HoPtAs (space group P63/mmc, hexagonal) by r²SCAN → electrons per atom (filled shells, As 4p) 3.8, band centre from the Fermi level (filled shells, As 4p) -4.01 eV
RbP3O8 (space group P-3, trigonal) by r²SCAN → electrons per atom (filled shells, Rb 4p) 6.0, band centre from the valence band top (filled shells, Rb 4p) -7.63 eV, electrons per atom (filled shells, P 3p) 1.1, band centre from the valence band top (filled shells, P 3p) -6.79 eV, electrons per atom (filled shells, O 2p) 4.9, band centre from the valence band top (filled shells, O 2p) -3.04 eV
FrZnGaF6 (space group Imma) by r²SCAN → electrons per atom (filled shells, Zn 3d) 10, band centre from the valence band top (filled shells, Zn 3d) -2.96 eV, electrons per atom (filled shells, Ga 4s) 0.4, band centre from the valence band top (filled shells, Ga 4s) -6.68 eV, electrons per atom (filled shells, Ga 4p) 0.6, band centre from the valence band top (filled shells, Ga 4p) -4.60 eV
Ag2SbAsSe4 (space group Imma, orthorhombic) by r²SCAN → electrons per atom (filled shells, Ag 4d) 9.8, band centre from the Fermi level (filled shells, Ag 4d) -4.17 eV, electrons per atom (filled shells, Sb 5s) 1.9, band centre from the Fermi level (filled shells, Sb 5s) -8.83 eV, electrons per atom (filled shells, Sb 5p) 2.5, electrons per atom (filled shells, As 4s) 2.0
Y2Co5B2 (space group Cmcm, orthorhombic) by r²SCAN → electrons per atom (filled shells, Y 4d) 2.3, band centre from the Fermi level (filled shells, Y 4d) -2.35 eV, electrons per atom (filled shells, Co 3d) 7.8, band centre from the Fermi level (filled shells, Co 3d) -1.99 eV, electrons per atom (filled shells, B 2p) 2.7, band centre from the Fermi level (filled shells, B 2p) -3.89 eV
CuAlI2Cl2 (space group C2) by r2SCAN+rVV10 → electrons per atom (filled shells, Cu 3d) 9.9, band centre from the valence band top (filled shells, Cu 3d) -0.65 eV, electrons per atom (filled shells, Al 3p) 1.6, electrons per atom (filled shells, I 5p) 5.3, band centre from the valence band top (filled shells, I 5p) -2.61 eV, electrons per atom (filled shells, Cl 3p) 5.5
Pd12PtAu3 (space group P4/mmm) by r²SCAN → electrons per atom (filled shells, Pd 4d) 9.3, band centre from the Fermi level (filled shells, Pd 4d) -2.38 eV, electrons per atom (filled shells, Pt 5d) 8.9, band centre from the Fermi level (filled shells, Pt 5d) -2.97 eV, electrons per atom (filled shells, Au 5d) 9.7, band centre from the Fermi level (filled shells, Au 5d) -3.98 eV
Sc(TeO3)Cl (space group Pnma, orthorhombic) by r²SCAN → electrons per atom (filled shells, Sc 3d) 1.2, band centre from the valence band top (filled shells, Sc 3d) -2.51 eV, electrons per atom (filled shells, Te 5s) 1.3, band centre from the valence band top (filled shells, Te 5s) -7.65 eV, electrons per atom (filled shells, Te 5p) 1.9, band centre from the valence band top (filled shells, Te 5p) -3.81 eV